Calculated properties

diamond cubic Si (Fd-3m), Au on Si's site, charge +1, spin 1, about Cs symmetry, nucleus: Si with 3 Si at 2.34 to 2.35 Å and 1 Au at 2.44 Å, 2.44 Å from the atom with the most spin; PBEsol on HSE06 geometries (remark: the ground state is unsure; the isotropic part lacks core polarization); isotropic ²⁹Si hyperfine coupling a -32.3 MHz; axial ²⁹Si hyperfine coupling b (A∥ = a + 2b) -12.6 MHz
β-Si3N4, substitutional Mn on the Si site, charge 0, spin 3/2, about Cs symmetry, nucleus: Si with 4 N at 1.72 to 1.74 Å, 3.07 Å from the atom with the most spin; r2SCAN on HSE06 geometries (remark: the isotropic part lacks core polarization); isotropic ²⁹Si hyperfine coupling a -3.04 MHz; axial ²⁹Si hyperfine coupling b (A∥ = a + 2b) -0.61 MHz
quartz (SiO2) (P3221, trigonal), C–H defect pair (C_Si–H_i), charge 0, spin 1/2, about C1 symmetry, nucleus: Si with 4 O at 1.60 to 1.65 Å, 2.67 Å from the atom with the most spin; HSE (remark: this charge is never the stable one; the isotropic part lacks core polarization); isotropic ²⁹Si hyperfine coupling a -15.1 MHz; axial ²⁹Si hyperfine coupling b (A∥ = a + 2b) -1.89 MHz
sinoite (Si2N2O), C–vacancy defect pair (C_N–V_O), charge +2, spin 1/2, about C1 symmetry, nucleus: Si with 1 O at 1.62 Å and 3 N at 1.71 to 1.74 Å, 4.46 Å from the atom with the most spin; HSE (remark: the isotropic part lacks core polarization); isotropic ²⁹Si hyperfine coupling a -5.49 MHz; axial ²⁹Si hyperfine coupling b (A∥ = a + 2b) -0.77 MHz
4H-SiC (P63mc), B on C's site, 4H polytype, charge +1, spin 1, on the quasi-cubic site of C, about Cs symmetry, nucleus: Si with 3 C at 1.88 to 1.89 Å and 1 B at 1.93 Å, 1.93 Å from the atom with the most spin; HSE (remark: the ground state is unsure; the isotropic part lacks core polarization); isotropic ²⁹Si hyperfine coupling a 18.2 MHz; axial ²⁹Si hyperfine coupling b (A∥ = a + 2b) 0.37 MHz
zinc-blende SiGe (F-43m), vacancy of Ge, an ordered alloy, charge -3, spin 1/2, about C2v symmetry, nucleus: Si with 4 Ge at 2.40 to 2.43 Å, 4.32 Å from the atom with the most spin, mean of 4 alike; DD-PBE0 on HSE06 geometries (remark: a lower, rearranged state exists; the state is in doubt; the isotropic part lacks core polarization); isotropic ²⁹Si hyperfine coupling a -13.0 MHz; axial ²⁹Si hyperfine coupling b (A∥ = a + 2b) -2.23 MHz